DFT results

We ran DD-RSH-CAM on Si2S3O (C2, #5) and found that its calculated bandgap energy is 5.4 eV.